HSE06 predicts that the (110) surface of MgSnSb2 (I-42d) (4.6 Å film) has an electron affinity of 4.1 eV.